amorphous InGaZnO_x (In/Ga/Zn molar ratio 2/1/3), Ga atom (bonded to 5 O; 3.98 Å from the defect) at an O vacancy (charge 0; the missing O was bonded to 2 In and 2 Zn; nearest metals Zn at 1.6 Å, In at 1.7 Å, In at 2.4 Å, Zn at 2.4 Å and Zn at 3.7 Å); HSE06 on r2SCAN geometries (remark: such values missed their lab check; a learned potential made the glass); quadrupole coupling C_Q of ⁷¹Ga: -16.1 MHz
cleavage of the SiHClBr–F bond in gas-phase SiHFClBr; PBE0-D3(BJ)//ωB97X-D3(BJ) (remark: not checked against measurements); bond dissociation energy at 0 K: 6.30 eV
a Si dangling bond (backed by two Ge and one O) with added O near the interface of HfO2/SiO2 on Si0.75Ge0.25(001) strained to Si, 0.4 Å into the Si0.75Ge0.25 from interface 4, the lower (001) face of Si0.75Ge0.25 against SiO2; HSE06 hybrid DFT (remark: one site in one model; the site was built around H, so may be tight; a lower structure may be missing; the passivant also bonds to other atoms; includes a wider rearrangement of the stack; not checked against measurements); passivation reaction energy (negative if exothermic) exchanging atoms with O2 molecules (Fermi level at mid-gap of Si0.75Ge0.25): -3.77 eV; passivation reaction energy (negative if exothermic) from H2O, releasing H2 (Fermi level at mid-gap of Si0.75Ge0.25): -1.16 eV
reaction AlH2* + CuCl* → AlH2Cl* + Cu* on Cu(111); rev-vdW-DF2 (remark: the saddle is only one stage's, and another may be higher; DFT didn't follow the whole path); Cu-Cl distance in the transition state (breaking bond): 2.09 Å; Al-Cl distance in the transition state (forming bond): 3.96 Å; magnitude of the transition state's imaginary frequency (rigid slab): 34 cm-1; net Bader charge on the adsorbate in the transition state: 0.26 e; zero-point correction to the forward barrier: 0.00 eV
bare Pt(111), reaction MoCl5 → MoCl4* + Cl* at a full inhibitor layer of (dimethylamino)trimethylsilane (bound by SiMe3(NMe2) → SiC5H14N* + ½ H2; 1.8 per nm²), less one molecule per cell,, 1.67 nm² cell; r2SCAN+rVV10 (remark: not checked against measurements); reaction energy (from the separated reactants to the adsorbed products): -3.82 eV
freestanding Hf0.5Zr0.5O2 membrane with (001) faces and 6 cation layers, derived from the tetragonal P42/nmc polymorph, alternating Hf/Zr planes, 2 F substituting for each of 1 O per 26 Å² per side, indexed to a 3.6 × 3.6 × 5.2 Å cell; r2SCAN+rVV10 (remark: not checked against measurements; the film left that phase as it relaxed, and what it became depends on the search; the k-mesh can miss a band edge); ionisation energy (mean of both faces): 8.14 eV; electron affinity (mean of both faces): 3.59 eV; calculated band gap (counting any surface states): 4.55 eV
HfCl2⁺ + NH2⁻ channel in the electron-impact ion-pair dissociation of gas-phase HfCl2(NH2); B2GP-PLYP-D3(BJ)//ωB97X-D3(BJ) (remark: not checked against measurements); thermochemical threshold energy at 0 K: 11.39 eV
tungsten (110) surface with adsorbed SiF, 1.14 nm² of surface per periodic cell; rev-vdW-DF2; mean formation energy per adsorbate (12.3 per nm², against HF(g), SiH4(g) and H2(g)): -2.27 eV
adsorbate-free monoclinic HfO2(-111), recoil ejection of O from the surface, oxygen at a depth of 0.46 Å from the slab's highest atom, attached through 3 O–Hf bonds, recoiling perpendicularly outward, 0 K, 1.31 nm² cell; r2SCAN meta-GGA (remark: not checked against measurements); frozen-atom removal energy (to take neutral O far away with every atom frozen): 9.71 eV
clean Si(001)-(2×1) surface, band of the scissor of SiH2 bonded to two Ge (one mode per cell) at the reacting site after the step SiH2(g) → SiH2* (at neighbouring atoms of two dimers in one row (bare Ge and bare Ge)), cell covering 2.4 square nanometres; r2SCAN+rVV10 (remark: not checked against measurements; this method's intensities are noisy on Si and Ge, and weak ones by twofold or more; the product may have lower forms); infrared intensity (per cell, field normal to the surface): 49 km/mol
wurtzite-type AlN with B substituting 8.33% of the cations in c-axis-oriented columns, stress: 0, cell: Al44B4N48, polarization switching: homogeneous, path: via layered hexagonal; DFT-LDA; spontaneous polarization (half the charge switched along c): 139.5 μC/cm²
amorphous InGaZnO_x (In/Ga/Zn molar ratio 3/1/1), O atom (bonded to 3 In and 1 Zn at 2.07 to 2.20 Å), quenched, defect-free, sample ID 2; LAK on r2SCAN geometries (remark: such values missed their lab check; a learned potential made the glass); quadrupole coupling C_Q of ¹⁷O: 2.27 MHz
isolated neutral Be–Ge diatomic system, lowest-energy spin-unrestricted solution found; scalar-relativistic PBE0 (remark: unlike r2SCAN's); net number of unpaired spins (1.1 Å apart): 0.00
cation-deficient wurtzite AlN with 2.08% of cation sites vacant to compensate Si on 6.25% of cation sites, (0001) film, -3% biaxial strain, one Al44Si3N48 SQS; DFT-LDA (remark: not checked against measurements); static permittivity perpendicular to c (at fixed strain): 7.90; static permittivity along c (at fixed strain): 9.21
Ga1 N1, Au at an interstitial site (Au_i), best-case growth conditions for incorporation, μ_Au = -0.17 eV with the elemental standard state as zero; r2SCAN with HSE06 band edges (remark: a lower state may be missing; not checked against measurements); formation energy with Fermi level at valence band top (charge +2): 5.92 eV; formation energy with Fermi level at valence band top (charge +1): 5.52 eV; formation energy with Fermi level at valence band top (charge 0): 8.56 eV; formation energy with Fermi level at valence band top (charge -1): 12.20 eV; formation energy with Fermi level in mid gap: 7.13 eV
Rh (fcc) sigma-3 (112)[1-10] symmetric tilt grain boundary containing N, one impurity atom per 0.71 nm²; RPBE (remark: only its sign in r2SCAN was checked against measurements); Rice-Wang change in the work of separation per solute atom (negative if embrittling) (solute at its most stable site on either fracture surface): -1.70 eV
2H-WSe2 [P6_3/mmc], Bi substituting for W (BiW); DD-RSH-CAM (remark: a charge may not be stable; this method missed its lab check); highest stable charge: 1 e; lowest stable charge: -2 e
single Co adatom on one layer of pseudomorphic Mo on Ta(110); transition-state theory on RPBE with r2SCAN+rVV10's prefactor (remark: not checked against measurements; the added element's arrangement is assumed; the prefactor is assumed, and may be tenfold off); rate per path of exchange with a surface atom (25 °C): 0.13 s⁻¹; rate per path of exchange with a surface atom (100 °C): 57 s⁻¹; rate per path of exchange with a surface atom (250 °C): 57000 s⁻¹; rate per path of exchange with a surface atom (400 °C): 2.6e+06 s⁻¹
AlN (10-10) facet with one Al–NH2 bond per top Al and one N–H bond per top N, reaction N-AlMe(OiPr)* + NH2 → N-Al(OiPr)(CH2)* + NH3 (hydrogen abstraction by a radical; following N-H* + AlMe2(OiPr) → N-AlMe(OiPr)* + CH4; the grafted Al is bonded to one N and one NH2 of the surface), calculated in a cell of 0.93 square nanometers; r2SCAN+rVV10; zero-point correction to the activation barrier (from the adsorbed state): -0.06 eV; zero-point correction to the transition-state energy (relative to the separated reactants): -0.02 eV; zero-point correction to the reaction energy (from the separated reactants to the separated products): 0.06 eV
4H-SiC [P6_3mc], Cl substituting for C (ClC), at a hexagonal (h) C lattice site, total spin moment 0 μB in the +3 charge state and 1 μB in the +2 charge state, a metastable rather than ground state in the +3 charge state; DD-r2SCAN (remark: such barriers missed their lab check, and real ones can be far lower); classical capture barrier from the configuration-coordinate curves (hole capture at charge +2): 0.71 eV; Marcus capture barrier (hole capture at charge +2): 0.73 eV
bare TiN(100), reaction Ru(tmm)(CO)3 → Ru(tmm)(CO)2* + CO* (Ru(tmm)(CO)3 = tricarbonyl(trimethylenemethane)ruthenium) at a full inhibitor layer of CF3COOH (bound by CF3COOH → C2O2F3* + ½ H2; 5.6 per nm²), less one molecule per cell,, 1.78 nm² cell; rev-vdW-DF2//r2SCAN+rVV10 (remark: not checked against measurements; from a constrained structure, not a true saddle; its electronic state is in doubt); activation barrier (from the adsorbed state): 1.40 eV
dangling bond on a Si atom bound to one other Si and two O atoms in the vicinity of the SiO2 interface on (110) Si0.75Ge0.25 pseudomorphic to Si, 1.4 Å into the amorphous SiO2 from interface 1, total charge 0, reaction: Si• + H2O → Si-OH + H; r2SCAN meta-GGA (remark: one path at one site in one model; the released atom ends up bonded, not free; an end point may not be fully relaxed; more than one step, with one saddle converged; not checked against measurements); reverse barrier: 1.07 eV
CCHCHCHC adsorbed on Al3Sc(111) exposing both Al and Sc atoms; rev-vdW-DF2; net Bader charge on the adsorbate: -3.16 e; work function change on adsorption (one adsorbate per 1.16 nm²): -0.21 eV; highest harmonic wavenumber of the adsorbate: 3068 cm-1
individual Ir ad-atom on Ir(111) whose topmost layer has one in four atoms replaced by Zn; DFT (PBEsol) (remark: not checked against measurements; the added element's arrangement is assumed); hopping diffusion barrier in the easiest direction: 0.743 eV; barrier for exchange with a surface atom: 1.215 eV
gas-phase EI fragmentation pathway AgCl(NH3) + e⁻ → [AgCl]⁺ + NH3 + 2e⁻; PBE0-D3(BJ)//ωB97X-D3(BJ) (remark: not checked against measurements); thermochemical threshold energy at 0 K: 11.15 eV
amorphous Ta2O5 with 4.7 OH/nm², reaction O-H* + Ru(acac)3 → O-Ru(acac)2* + Hacac (Ru(acac)3 = tris(acetylacetonato)ruthenium), lateral cell area 1.27 nm², under 10 Pa of gas; transition-state theory on rev-vdW-DF2//r2SCAN+rVV10 (remark: this method missed its lab check on sticking probabilities; crowded by its periodic images; one patch of a glass that a learned potential made; the slab has a lower form); Arrhenius activation energy of the reaction from the adsorbed state (250 °C): 1.63 eV; log10 of the rate constant of the reaction from the adsorbed state in s⁻¹ (250 °C): -2.1; log10 of the reverse rate constant in s⁻¹ (250 °C): 1.2; log10 of the reaction probability per collision (250 °C): -8.5
MoCl + F⁻ channel of DEA to gaseous MoFCl; PBE0-D3(BJ)//ωB97X-D3(BJ) (remark: not checked against measurements); thermochemical threshold energy at 0 K: 1.74 eV
Hf(NEt2)4 adsorbed on amorphous SiO2 with 2.1 OSiMe3 and 2.1 OH per nm², coverage 0.69 per nm², intact; HSE06-D3//r2SCAN+rVV10 (remark: not checked against measurements; one small patch, and a learned potential made the glass; the surface is metastable, as it has a lower form); adsorption energy (negative if bound): -1.03 eV
elementary step Ru(CH3)Cl3* + H* → RuCl3* + CH4* on Ru(0001); optB88-vdW//rev-vdW-DF2 (remark: this method puts whole depositions too far uphill); reaction energy (each species adsorbed separately): 0.41 eV
wurtzite-type AlN with scandium on 25% of the cation sites, segregated to every second (0001) plane, stress: 0, cell: Al36Sc12N48, polarization switching: homogeneous, path: via layered hexagonal; r2SCAN meta-GGA (remark: the same calculation in r2SCAN+rVV10 missed its lab check; real films switch at far lower fields); intrinsic coercive field from the path's steepest slope (forward): 21.8 MV/cm; intrinsic coercive field from the path's steepest slope (backward): 21.8 MV/cm
the aqueous cleavage of the Hf-O bond of Hf(OH)3-OSi(OH)3 (a cluster model of a silicate of Hf) by F⁻, 3 further explicit waters, etchant at 1 mol/L, a path on which the metal first binds the new group; LC-ωPBE-D3(BJ)/SMD//B3LYP-D4 (remark: this method missed its lab check; the metal has fewer neighbors than in many solids, so may react far more easily than its film; the metal may hold too few waters; ωB97M-V's barriers on metals are below measured ones; forms with a further bridge, which can be much lower, were left out); Gibbs energy barrier at 25 °C (largest rise from the reactants or any minimum reached first): 50.3 kJ/mol; log10 of the Eyring rate per bond in s⁻¹ (25 °C, 1 mol/L of etchant): 4.0
amorphous InGaZnO_x (In/Ga/Zn molar ratio 5/1/3), Ga atom (with a share of the trapped electrons; neighbours O at 1.85, 1.89 and 1.90 Å; nearest metal In at 2.67 Å; 5.32 Å from the defect) at interstitial H (charge -1; as a hydroxyl; nearest metals Ga at 2.4 Å, In at 2.4 Å, In at 2.7 Å, Ga at 2.9 Å and In at 2.9 Å); r2SCAN ΔSCF (remark: not checked against measurements; a learned potential made the glass; the structure isn't a minimum in HSE06; metals trap two of the electrons, and in HSE06 such forms are almost never as stable as charge +1; includes a lasting rearrangement of the glass; without the cell's charged background, about 0.2 eV higher per unit of positive charge); core-level Ga 2p binding-energy shift (relative to its element's mean in the defect-free film): -0.29 eV